Simulation summary

Calculations on gaseous MnCpF⁻ (septet, anion of: (cyclopentadienyl)fluoromanganese) with ωB97X-D3(BJ) (remark: a ground state's spin is unsure; the ion may have a lower form) yield a shortest Mn-C distance (center to ligand) of 2.475 Å, a longest Mn-C distance (center to ligand) of 2.738 Å, a Mn-F distance of 1.938 Å and a Cp-Mn-F angle of 117 degrees.
With ωB97X-D3(BJ), we obtain for gaseous MnMe(CO)3⁻ (doublet, anion of: tricarbonyl(methyl)manganese) a shortest Mn-C distance (center to ligand) of 1.785 Å, a longest Mn-C distance (center to ligand) of 2.063 Å, a smallest C-Mn-C angle of 91 degrees and a largest C-Mn-C angle of 155 degrees.
Calculations on gaseous Mn(MeCp) (name: (methylcyclopentadienyl)manganese) with ωB97X-D3(BJ) yield a shortest Mn-C distance (center to ligand) of 2.384 Å and a longest Mn-C distance (center to ligand) of 2.402 Å.
Calculations on gaseous Mn(EtCp)⁺ (sextet, cation of: (ethylcyclopentadienyl)manganese) with ωB97X-D3(BJ) yield a shortest Mn-C distance (center to ligand) of 2.247 Å and a longest Mn-C distance (center to ligand) of 2.276 Å.